{"formula": "Zn at the symmetric (10-12)[1-210] tilt GB in Ru (hcp)", "case": "Ru-site substitution, solute areal density 1.46 nm⁻²", "xc": "DFT-r2SCAN", "shortest Zn–Ru interatomic distance [Å]": 2.54, "Zn solute Bader net charge [e]": 0.28, "GB expansion along the plane normal, referenced to the clean GB [Å]": -0.03}